DFT results

Task: estimate the HSE result for the complex formed by W on the Hf site and F on the O site in HfZrO₄ [No. 7] (polar orthorhombic phase, Hf and Zr in alternate (001) planes, charge -1, spin 1, on the O site with 2 Hf and 1 Zr at a mean 2.11 Å, about C1 symmetry, nucleus: Hf with 7 O at 2.06 to 2.21 Å, 3.18 Å from the atom with the most spin) (remark: hardly checked against measurements for such a metal; the isotropic part lacks core polarization).
Answer: isotropic hyperfine coupling constant of ¹⁷⁷Hf 1.91 MHz and dipolar ¹⁷⁷Hf hyperfine coupling constant T (A∥ = a_iso + 2T) 0.53 MHz

Task: estimate the harmonic transition-state theory on rev-vdW-DF2 result for the reaction Ru(CH2CHCH2)2(cod)* → Ru(CH2CHCH2)(CH2CCH2)(cod)* + H* on Ru(0001) precovered with 10.1 H per nm² (1.59 nm² cell, cod: 1,5-cyclooctadiene) (remark: this method missed its lab check on clean surfaces' barriers; the search may have missed a lower arrangement of the layer; any barrier to entering the layer is left out; may be too fast, as any rise to the separated fragments isn't counted).
Answer: log10 of the reactive sticking coefficient at 300 °C, neglecting site blocking by the layer -0.1

Q: What does LC-ωPBE-D3(BJ)/SMD//B3LYP-D4 give for breaking of the Si–N bond in the SiCN model compound Si(CH₂SiH₃)(OH)₂-NHSiH₃ by the HO₂⁻ ion (its O–O bond remaining unbroken) under aqueous conditions (1 M etchant, 3 more waters treated explicitly, associative channel) (remark: this method missed its lab check)?
A: The Gibbs free energy of the reactant complex relative to the separated reactants at 25 °C is -7.4 kJ mol⁻¹, the ΔG‡(TS1) vs. separated reactants (Si–O formation, 25 °C) is 35.4 kJ mol⁻¹, the free energy of intermediate 1 (adduct) at 25 °C with respect to the separated reactants is 21.6 kJ mol⁻¹, the ΔG(separated reactants → TS2) at 25 °C (H transfer) is 52.9 kJ mol⁻¹, the Gibbs free energy of the second intermediate (adduct) relative to the separated reactants at 25 °C is 32.0 kJ mol⁻¹ and the Gibbs free energy of TS3 (Si-N bond cleavage and H transfer) relative to the separated reactants at 25 °C is 35.3 kJ mol⁻¹.

Task: estimate the r2SCAN+rVV10//rev-vdW-DF2 result for the surface step MoF₅* + SiH₃* → MoF₄* + SiH₃F* on the silicon-terminated (110) face of Mo₅Si₃ (remark: the same calculation in rev-vdW-DF2 missed its lab check).
Answer: ΔE‡ from the separately adsorbed reactants 1.83 eV

Q: What does GGA-PBEsol give for the band of the O-H stretch of hydrogen-bonded OH bonded to Ga and In (one mode per cell) at the reacting site before the step O-MoO2Cl* + H2O → O-MoO2(OH)* + HCl (earlier: MoO2Cl2 binds at O-H and loses Cl as HCl) on a-InGaZnO₄ with 6.9 surface OH sites per nm² (cell area 1.2 nm²) (remark: not checked against measurements; one small patch, and a learned potential made the glass; rough, from few k-points)?
A: The sum of the two in-plane components of the infrared intensity per cell is 2300 km/mol.

Task: estimate the r²SCAN result for Au diffusion along the Rh(111)/Al-terminated α-Al₂O₃(0001) coincidence interface (coincidence-site match of 3:1 surface cells, θ = 30°, Al₂O₃ strain -2.2%, -2.2%) (remark: this method missed its lab check; an idealized interface; the cell's two interfaces act on each other across the thin layer).
Answer: Au_Rh–V_Rh pair migration barrier along [-101] 1.70 eV and Au_Rh–V_Rh pair migration barrier along [1-21] 1.70 eV

Task: estimate the r²SCAN result for a Zn atom (bonded to 4 O; 2.66 Å from the defect) at interstitial H (charge -1; as a hydroxyl; nearest metals Zn at 2.5 Å, Zn at 2.6 Å, Zn at 2.7 Å, In at 2.9 Å and Zn at 3.2 Å) in indium zinc oxide (amorphous, 1 In per 1 Zn) (remark: not checked against measurements; a learned potential made the glass; it may ionize in a larger cell; metals trap two of the electrons, and in HSE06 such forms are almost never as stable as charge +1; without the cell's charged background, about 0.2 eV higher per unit of positive charge; with the core hole its sign may differ).
Answer: Zn 1s XPS binding energy shift (initial-state approximation) referenced to the mean of all Zn sites in the defect-free film 0.04 eV and Zn 1s BE shift (initial state only, same atom, defective minus pristine) 0.06 eV

Task: estimate the rev-vdW-DF2 result for the saddle point for S diffusing into the Si-terminated tetragonal WSi₂(112) surface (1.2 S/nm², most stable subsurface site at depth ≤ 2.15 Å ↔ most stable site at depth 2.15–4.3 Å) (remark: the saddle leads to a state with a displaced host atom).
Answer: height of the sulfur atom over the uppermost atoms of the pristine surface -4.03 Å, closest sulfur–silicon contact distance 2.09 Å, closest sulfur–tungsten contact distance 2.21 Å and Bader charge of the sulfur atom -1.41 e

Q: What does r2SCAN+rVV10 give for the short-circuited W(110)/Pca2_1-Hf₀.₅Zr₀.₅O₂(001)/W(110) heterostructure (8 cation planes thick, ordered alloy, bcc W strained to fit the film, single domain, polarization counted from cubic fluorite, with Ge in place of all the outermost cations at its top interface, polarized toward the top interface, planes counted from the interface that the polarization points away from) (remark: not checked against measurements; an interface reacted)?
A: The average cation Bader charge in cation layer 1 is 2.44 e, the average cation Bader charge in cation layer 2 is 2.67 e, the average cation Bader charge in cation layer 3 is 2.67 e, the average cation Bader charge in cation layer 4 is 2.67 e, the average cation Bader charge in cation layer 5 is 2.67 e and the average cation Bader charge in cation layer 6 is 2.67 e.

Task: estimate the ωB97X-D3(BJ) result for the exchange reaction SnCl₂(g) + SiF₄(g) → SnClF(g) + SiClF₃(g).
Answer: Sn–Cl interatomic distance for the bond that reacts in the first reactant 2.35 Å, Mayer bond index for the Sn-Cl bond that reacts in the first reactant 1.01, first reactant's Hirshfeld charge on tin 0.49 e, second reactant's reacting Si–F bond length 1.57 Å, Mayer bond order of the second reactant's reacting silicon–fluorine bond 1.20 and Si Hirshfeld charge (reactant 2) 0.69 e

Task: estimate the BEEF-vdW on rescaled rev-vdW-DF2 geometries result for interstitial O in the Pt(111) subsurface (14.8 O/nm² adlayer (7 per cell), weakest-bound atom placed in its most stable position at most 2.15 Å beneath the surface, all others adsorbed) (remark: the same calculation in rev-vdW-DF2 missed its lab check on pure metals; a host atom moved far off its site; metastable, as a structure with a displaced host atom lies lower; reference state: metastable, as a structure with a displaced host atom lies over 1 eV lower).
Answer: ΔE relative to on-surface O -0.98 eV

Task: estimate the PBEsol on r2SCAN+rVV10 geometries result for a free-standing (011) slab of polar orthorhombic (Pca21) HfO₂ with 12 cation layers (polar axis: c, adsorbates: none) (remark: not checked against measurements; it may have no barrier to the lower form; only metastable).
Answer: vacuum level (VL) offset of the +P face with respect to the −P face -3.19 eV

Task: estimate the r2SCAN+rVV10 result for a rhodium adatom on rhenium (0001).
Answer: nearest Re neighbor distance at the minimum-energy binding site 2.46 Å, height above the topmost atom of the clean surface at the most stable adsorption site 1.89 Å, net atomic charge from Bader analysis at the most stable site -0.40 e, unsigned Hirshfeld spin moment of the adatom in its ground-state adsorption site 0.00 Bohr magnetons and energy in the hcp hollow less that in the fcc hollow -0.513 eV

Q: What does PBEsol on r2SCAN+rVV10 geometries give for an isolated slab with 6 metal-atom layers built from bulk P21/c Hf₀.₅Zr₀.₅O₂ in the (001) orientation (Hf and Zr on alternating planes, 2×1 lateral cell, bare faces, 2 Dy_Hf + 1 V_O in each 53 Å² cell, dopants in the outermost cation plane of the face that had the lower vacuum level prior to doping) (remark: the same calculation in r2SCAN+rVV10 missed its lab check)?
A: The Dy segregation energy relative to the film center, negative when favorable is -0.777 eV per Dy.

Q: What does LAK ΔSCF on r2SCAN geometries give for a Ga atom (neighbours O at 1.82, 1.82, 1.83 and 1.93 Å; nearest metal Zn at 3.04 Å; 2.48 Å from the defect) at interstitial H (charge +1; as a hydroxyl; nearest metals Ga at 2.5 Å, Zn at 2.6 Å, Zn at 2.9 Å, Zn at 2.9 Å and Zn at 3.0 Å) in gallium zinc oxide (amorphous, 1 Ga per 5 Zn) (remark: not checked against measurements; a learned potential made the glass; without the cell's charged background, about 0.2 eV higher per unit of positive charge)?
A: The Ga 2p XPS binding energy shift vs. the mean over Ga atoms in the defect-free film is 0.66 eV.

Q: What does HISS give for the complex formed by an interstitial Ni atom and a substitutional N atom in Si (M_tot = 1 μ_B at q = 0, M_tot = 0 μ_B at q = -1) (remark: from an extrapolated curve; such barriers missed their lab check, and real ones can be far lower)?
A: The classical hole-capture energy barrier from the crossing of the configuration-coordinate curves, initial charge -1 is 0.69 eV.

Q: What does B3LYP-D4/C-PCM give for the intermediate in the aqueous cleavage of the Si-O bond of Si(OH)2F-OH by HO2⁻ (keeping its O-O bond) (3 further explicit waters, etchant at 1 mol/L, associative path; at this point: adduct)?
A: The Si–O distance to the leaving group is 1.680 Å.

Task: estimate the HSE result for the complex formed by an O vacancy defect and Zn on the Cu site in cuprite (Cu₂O) (most favourable atomic arrangement for each defect charge) (remark: not checked against measurements).
Answer: relaxation volume ΔV_rel of the -1 charge state, Fermi energy at the valence band edge -11.4 Å^3, relaxation volume at charge -1, Fermi level at the bottom of the conduction band -15.3 Å^3, min. slope of formation energy vs. (001) biaxial tensile strain across orientational variants of the defect, q = -1, E_F = VBM 17 meV/%, maximum dE_f/dε over defect orientations for biaxial tensile strain in the (001) plane, q = -1, E_F at the VBM 35 meV/%, strain derivative of the defect formation energy for uniaxial stress along [110] (tensile strain positive), charge state -1, E_F at the VBM, minimum over defect orientations -9 meV/% and upper limit over orientations of the formation energy vs. tensile strain slope, uniaxial stress along [110], charge -1, Fermi energy at the valence band edge 20 meV/%

Q: What does r²SCAN give for Al substituting for Mo at the coincidence interface of tetragonal MoSi₂(110) with Si-terminated 3C-SiC(111) (solute substitution for Mo at a distance of 1.3 Å from the interface plane, one solute per 0.71 nm², 4:9 surface-cell coincidence, 0.1° rotation, strain on SiC -2% and -2.3%) (remark: not checked against measurements; an idealized interface, with no sites tried inside the SiC)?
A: The E_seg vs. substitutional solute in bulk MoSi₂ (E_seg < 0: segregation favored) is -1.88 eV.

Q: What does HSE06+D3(BJ)//r2SCAN+rVV10 give for Nb_4 cluster on the clean GaN(10-10) surface (lowest-energy geometry found, no chemical reaction with the support) (remark: the same calculation in r2SCAN+rVV10 missed its lab check; the intact adatom is only metastable; the flat form isn't level)?
A: The per-atom dissociation energy of the supported cluster into isolated adatoms is 0.58 eV.

Q: What does RPBE//rev-vdW-DF2 give for the surface reaction CH₂CCHCC* → CH₂CCH* + C2* on η2 CuAl(001) (Al/Cu termination, b < c < a setting) (remark: the surface itself rearranges)?
A: The transition-state energy relative to the adsorbed reactant is 1.94 eV.

Q: What does DD-PBE0 on HSE06 geometries give for Zn on Sn's site next to Zn on Sn's site in rutile SnO2 [P42/mnm] (charge -3, spin 1/2, about Cs symmetry, nucleus: Sn with 6 O at 2.02 to 2.09 Å, 4.84 Å from the atom with the most spin, mean of 2 alike) (remark: the isotropic part lacks core polarization)?
A: The ¹¹⁹Sn isotropic hyperfine parameter is 7.24 MHz and the anisotropic ¹¹⁹Sn hyperfine coupling constant b (A∥ = a + 2b) is -0.76 MHz.

Task: estimate the optB88-vdW//rev-vdW-DF2 result for the surface reaction SiF₂I₂(a) → SiF₂I(a) + I(a) on the Si termination of hexagonal MoSi₂(10-11) (remark: the same calculation in rev-vdW-DF2 missed its lab check).
Answer: transition-state energy relative to the adsorbed reactant 0.42 eV and E_TS relative to the gas-phase reactant -0.25 eV

Q: What does LAK on r2SCAN geometries give for an O atom (bonded to 4 Zn; 3.84 Å from the defect) at an O vacancy with one H 3.8 Å away (charge -1; as H on metal; the missing O was bonded to 2 Ga and 1 Zn; the metals nearest to the vacant site are Zn at 1.7 Å, Ga at 1.8 Å, Zn at 2.1 Å, Zn at 2.4 Å and Zn at 2.8 Å) in gallium zinc oxide (amorphous, 1 Ga per 2 Zn) (remark: such values missed their lab check; a learned potential made the glass; metals trap two of the electrons, and in HSE06 such forms are almost never as stable as charge +1)?
A: The C_Q(¹⁷O) is -1.80 MHz.